Crystal, Space group, System, Method, Remark, γ_surf [J m⁻²]
tetragonal Ni2BaP8(110) surface, "I4/mmm, tetragonal", spin-paired calculation, DFT (r2SCAN), -, 0.29
orthorhombic Mg2LiSbP(111) surface, "Cmcm, orthorhombic", -, r²SCAN+rVV10, -, 0.60
CdIn, R-3m, (11-26) surface, r²SCAN+rVV10, perhaps lowered by a distortion, 0.63
monoclinic Pd2Na4O(041) surface, "C2/c, monoclinic", -, DFT (PBEsol), -, 0.46